When N_C (next to 2 Hf and 4 Ta) in cubic Ta3HfC4 in Pm-3m (sublattice concentration 1/16) is calculated with r²SCAN, the near-Fermi-level density of states (DOS, window half-width ≈ 0.4 eV) is 0.300 states/eV per atom.
We ran LDA on a thin (0001)-oriented layer of Cu (copper) (thickness ≈ 13 Å, Pd substituted for the outermost Cu) and found that its computed band gap is 0.00 eV.